| compound | symmetry | system | experiment | method | remark | directionally averaged hole effective mass (harmonic mean) [m_0] |
|---|---|---|---|---|---|---|
| Si2N2O | Cmc21 | - | - | PBE | doubtful | 2.304 |
| ordered W0.75Mo0.25O3 | I4mm, No. 107 | at 3 GPa | - | PBEsol | doubtful | 1.637 |
| cubic CdTe | - | at 4 GPa | CdTe (F-43m) at ambient pressure: hole mass 0.72 m_e | LDA | - | 0.161 |
| marcasite-type RuAs2 | Pnnm | +3% biaxial strain in the (001) plane | - | PBE | doubtful | 1.102 |